Calculated properties

Crystal  Symmetry  Theory  Resistivity at 300 K of a square wire 8 nm wide [μΩ cm]
tetragonal Cu2Sb  I4/mmm  PBEsol  20.6